Simulation summary

Q: What does rev-vdW-DF2 give for the elementary step *BOC(CF₃)(CHC(CF₃)(O)) → *hfac + *B over Rh(111) (hfac: hexafluoroacetylacetonate) (remark: this method missed its lab check)?
A: The energy barrier for the surface reaction from the adsorbed initial state is 1.54 eV.

Task: estimate the RPBE//rev-vdW-DF2 result for the reaction Ru(C2H5)Cp(CO)2* → Ru(cyclo[CCHCHCHCH])(C2H5)(CO)2* + H* on Ru(0001) precovered with 7.5 H per nm² (periodic surface cell of 1.59 square nanometres).
Answer: energy barrier for the surface reaction from the adsorbed initial state 0.50 eV, E_TS relative to the gas-phase reactant 0.46 eV and TS energy shift, covered minus clean surface, gas-referenced 0.31 eV

Q: What does rev-vdW-DF2 give for the reaction HCHO* → CH2* + O* on Mo(110) (remark: this method missed its lab check)?
A: The energy barrier for the surface reaction from the adsorbed initial state is 0.41 eV and the E_TS relative to the gas-phase reactant is -1.98 eV.

Task: estimate the RPBE//rev-vdW-DF2 result for the reaction HCN* → CN* + H* on Ni/Si-terminated NiSi(111).
Answer: energy barrier for the surface reaction from the adsorbed initial state 1.47 eV and E_TS relative to the gas-phase reactant 0.13 eV

Task: estimate the rev-vdW-DF2 result for H₂O* → OH* + H* on Cu(111) (remark: this method missed its lab check).
Answer: energy barrier for the surface reaction from the adsorbed initial state 1.24 eV and E_TS relative to the gas-phase reactant 0.93 eV

Task: estimate the rev-vdW-DF2 result for bond scission in CH₃N* yielding CH₂N* + H* on hexagonal MoSi₂(101̄1) terminated by Si atoms (remark: this method missed its lab check).
Answer: energy barrier for the surface reaction from the adsorbed initial state 0.88 eV